Al₂FeN₃ (#119), (1 0 1) face by r²SCAN (remark: may be polar) => surface energy 2.5 J/m²
Ir₈V₃NbSc₄Sb₈ (#81) by Meep, on r2SCAN with the gap of HSE06 => wire-grid polarisation extinction ratio for 365 nm light 63.5 dB
AgTe₂ (#164) by rev-vdW-DF2 => crystallographic density Dx 7.57 g/cm^3, energy relative to competing phases 22 meV/atom, electronic DOS g(EF) 0.50 per eV per atom
Ca3WO6 (P21/c), (111) surface by r²SCAN => surface energy 1.2 J/m²
AuCu₃ (#139) by r²SCAN => root mean square Fermi velocity 10.80 10⁵ m/s, ωp (E ∥ a) 7.86 eV, unscreened plasma frequency along b 7.86 eV, plasma energy along the c direction 8.73 eV
ordered In₀.₈₇₅Ga₀.₁₂₅Se (#186), (101̄0) face by r²SCAN => surface energy 0.7 J/m²
CuNiCaP₂ (#119), (1 1 6) face, ISPIN = 1 by r²SCAN => surface energy 1.0 J/m²
Cr₂CuTe₄ (#227), (1 1 1) face by r²SCAN => E_vac − EF 4.7 eV
cubic ScB₁₂, (1 1 0) face by r²SCAN => E_vac − EF 4.0 eV
Sc₄ON₃ (#221) by r²SCAN => bulk resistivity at room temperature 12 μΩ cm
Ti₈O₅N₃F₈ (#47) by r2SCAN, for the best-conducting or the mean polarisation (remark: above a zero of ε1 at 0.79 eV that is too damped to count) => lowest plasmon energy (best-conducting or mean polarization) 11.07 eV
AlZn₄Sc₂Li (#123), (1 1 2) face by GGA-PBEsol => surface energy 1.3 J/m²